Calculated properties

| compound | space group | system | functional | remark | result |
|---|---|---|---|---|---|
| germanium | - | As_{Ge}-Bi_{Ge} associate, total magnetic moment 1 μB for q = +1 and 0 μB for q = 0 | r2SCAN meta-GGA | one charge is never the lowest (negative U); it has rearranged away from the named sites; one vibration describes it poorly; from an extrapolated curve; such barriers missed their lab check, and real ones can be far lower | classical electron capture barrier at charge +1 from the configuration coordinate diagram 0.05 eV; electron capture barrier from Marcus theory (initial charge state +1) 0.02 eV; hole capture barrier from Marcus theory (initial charge state 0) 0.11 eV |
| amorphous InGaZnO_x (In/Ga/Zn molar ratio 3/2/1) | - | O atom (bonded to 2 In and 1 Zn; to 3 In and 1 Zn without the defect; 3.96 Å from the defect) at an O vacancy holding one H (charge -1; as H on metal; the missing O was bonded to 2 In and 1 Ga; nearest metals Ga at 1.9 Å, In at 2.3 Å, In at 2.3 Å, In at 3.3 Å and In at 3.5 Å) | HSE06 on r2SCAN geometries | such values missed their lab check; a learned potential made the glass; it may ionize in a larger cell; metals trap two of the electrons, and in HSE06 such forms are almost never as stable as charge +1 | ¹⁷O quadrupole coupling constant (C_Q) 5.01 MHz |
| rutile SnO2 | P42/mnm | Mn on Sn's site, charge 0, spin 3/2, about D2h symmetry, nucleus: Mn with 6 O at 1.94 to 1.96 Å, part of the defect and with the most spin | PBEsol on HSE06 geometries | not checked against measurements | manganese-55 quadrupolar coupling constant -3.45 MHz |
| HfZrO4 | Cmmm | Ce on Zr's site | DD-RSH-CAM | not converged with the cell's size; less sure for a partly filled d or f shell; the carriers may be the host's own; a charge may not be stable; not checked against measurements | (+/0) thermodynamic transition level above the valence band edge 0.97 eV; (+/0) thermodynamic transition level below the conduction band edge 5.55 eV |
| bare Si(111), with adatoms and rest atoms (2×2) | - | surface Si atom (bonded to 4 Si, and to N of the adsorbate; 0.1 Å above the adsorbate-free surface's top heavy atom) beside intact adsorbed SiMe3(NMe2), coverage 0.65 per nm² | HSE06 ΔSCF on r2SCAN+rVV10 geometries | its lab check passed, but had no case like this; the real surface's full reconstruction is left out | BE(Si 2p3/2) relative to E_vac of the surface prior to adsorption (single-line experimental calibration) 105.19 eV; Si 2p3/2 CLS relative to the substrate component 1.09 eV |
| corundum (alumina) | - | La_{Al}, total magnetic moment 2 μB for q = +2 and 1 μB for q = +1 | HISS | - | configuration-coordinate difference ΔQ between the q = +2 and q = +1 equilibrium geometries 2.20 amu^½ Å; ΔR_max between charge states +2 and +1 0.21 angstrom |
| aluminum arsenide | - | Zn_{Al}, minimum-energy configuration at every charge state | HSE06 hybrid DFT | not checked against measurements | charge-state -1 relaxation volume, Fermi level pinned to the valence band edge 0.9 Å³; relaxation volume at charge -1, Fermi level at the bottom of the conduction band 4.3 Å³; rate of change of the formation energy with equibiaxial tensile strain in (001), charge -1, Fermi level at the top of the valence band -4 meV/%; slope of defect formation energy vs. tensile strain, uniaxial stress along [110], charge -1, Fermi level at the valence band edge -2 meV/% |
| Ga2O3 (amorphous) | - | O atom (bonded to 3 Ga; to 2 Ga without the defect; 2.69 Å from the defect) at an O vacancy holding two H (charge 0; as two H on metals; the missing O was bonded to 3 Ga; nearest metals Ga at 1.7 Å, Ga at 2.1 Å, Ga at 2.9 Å, Ga at 3.2 Å and Ga at 3.5 Å) | r2SCAN meta-GGA | not checked against measurements; a learned potential made the glass; with the core hole its sign may differ | initial-state chemical shift of the O 1s binding energy from its mean in the defect-free film -0.95 eV; initial-state O 1s core-level binding energy shift relative to the same atom in the defect-free structure 0.14 eV |
| aluminum nitride | - | Pt_{Al}, total magnetic moment 2 μB for q = +1 and 3 μB for q = 0 | r2SCAN meta-GGA | such values missed their lab check | E_rel (q = +1, from the q = 0 geometry) 0.66 eV; Huang-Rhys parameter for charge state +1, from the relaxed geometry of charge state 0 24; effective phonon frequency ħΩ for charge state +1 in the +1/0 configuration coordinate diagram 21 meV; E_rel (q = 0, from the q = +1 geometry) 0.79 eV; Huang-Rhys parameter for charge state 0, from the relaxed geometry of charge state +1 27; effective phonon frequency ħΩ for charge state 0 in the +1/0 configuration coordinate diagram 23 meV |
| SiO2/4H-SiC(1-100) stack | - | C atom (bonded to 1 C at 1.34 Å and 3 Si at 1.96 to 1.99 Å; bonded to the added C; 0.2 Å into the 4H-SiC from the interface) at interstitial C (charge +1; spin moment 1 μB; 1.1 Å into the amorphous SiO2 from the interface) in a stack | HSE06 hybrid DFT | one small model of the interface; includes a wider rearrangement of the stack; atoms move off their sites | net charge on C from ground-state IAO population analysis -0.80 e |
| Nb monomer at an A step (square microfacet) on Cu(111) | - | - | transition-state theory on RPBE with r2SCAN+rVV10's prefactor | the same calculation in r2SCAN+rVV10 missed its lab check on barriers; the adatom is metastable, as it's lower once it enters or rearranges the surface; the prefactor is assumed, and may be tenfold off; only a scale, as the barrier is under 3 kT | k_ex,down per path (T = 250 °C) 1.4e+11 s⁻¹; k_ex,down per path (T = 400 °C) 2.5e+11 s⁻¹ |
| Si2H6_ads + Br_ads → SiH3SiH2_ads + HBr_ads on mixed Mo/Si-terminated tetragonal MoSi2(110) | - | - | optB88-vdW//rev-vdW-DF2 | not checked against measurements; an adsorbate has partly split | energy of reaction with all species adsorbed separately 1.06 eV |
| borosilicate glass with four B for every 15 Si, containing one interstitial Ir atom | - | net charge +3, mean of per-cell minimum-energy sites | r2SCAN meta-GGA | this method missed its lab check; the glass is a bond-switching model | nearest-neighbour distance from Ir 2.08 angstrom |
| Si dangling bond (Ge, O, Si back bonds) near the interface in HfO2/SiO2/Si0.5Ge0.5(001) strained to match Si | - | 0.7 Å into the Si0.5Ge0.5 from interface 1, the upper (001) face of Si0.5Ge0.5 against SiO2, total charge 0, reaction: among the atoms of Si• + H2S, a step that breaks Ge-Si, Hf-S and S-H and forms Si-H and Si-S | r2SCAN meta-GGA | one path at one site in one model; a more direct path may be much lower; not checked against measurements | E_TS − E_IS 1.90 eV; activation energy for the reverse reaction, E_a,r 1.85 eV |
| gallium arsenide | - | C_{As}-Ga_{As} associate, charge 0, spin 1/2, about Cs symmetry, nucleus: C with 4 Ga at 1.98 to 2.07 Å, part of the defect, 4.34 Å from the atom with the most spin | r2SCAN on HSE06 geometries | probably depends on the cell's size; in a test radical the isotropic part was over 25% off the all-electron value | carbon-13 contact hyperfine coupling -1.02 MHz; ¹³C anisotropic hyperfine parameter b (A∥ = a + 2b) 0.23 MHz |
| gallium nitride | - | Fe_{Ga}-H_{i} associate, μ_tot(q = +1) = 5 μB, μ_tot(q = 0) = 4 μB, q = 0 in a metastable atomic configuration | r2SCAN meta-GGA | - | configuration-coordinate difference ΔQ between the q = +1 and q = 0 equilibrium geometries 2.88 amu^½ Å; ΔR_max between charge states +1 and 0 0.30 angstrom |